Calculations on CdZnIn4O8 in F-43m with DFT-r2SCAN yield an average electron effective mass of 0.21 m₀.

With DFT-PBEsol, we obtain for Mg₂Cd₂S₃Se in R3m an average electron effective mass of 0.16 m₀.

Calculations on MgCd2Zn2Te5 in Imm2 with DFT (LDA) yield an average electron effective mass of 0.09 m₀.

With r²SCAN+D3(BJ), we obtain for In3GaTe4 in R3m (remark: doubtful) an average electron effective mass of 0.11 m₀.

Calculations on Ti₂Si₃C₅ in R3m with DFT-PBEsol yield an average electron effective mass of 0.96 m₀.

Calculations on YAgSeS in Cm with WC yield an average electron effective mass of 0.39 m₀.

With MS1, we obtain for SrBa₂Br₅Cl in Cm (remark: doubtful) an average electron effective mass of 0.85 m₀.

With r²SCAN+D3(BJ)-ATM, we obtain for SnGe₅N₈ in Pm an average electron effective mass of 0.23 m₀.